First-principles data

IrAl5As4Te2 (space group P4_2/mmc) | HSE | calculated E_g: 0.51 eV
MgGa2SiP4 (space group I-42m), temperature: 300 | Boltzmann equation in r2SCAN+rVV10 | average κ_lat (r2SCAN+vdW, 300 K): 30.0 W/(m·K) | r2SCAN BTE phonon thermal conductivity κ_ph in the direction of poorest heat conduction at room temperature: 27.20 W/(m·K) | ratio of maximum to minimum directional lattice thermal conductivity at room temperature from the Boltzmann transport equation with the r2SCAN functional: 1.15 | r2SCAN BTE mode-averaged phonon linewidth normalized by frequency at room temperature: 0.67 % | off-diagonal fraction κ_OD/κ_L at room temperature (BTE, r2SCAN): 0.46 %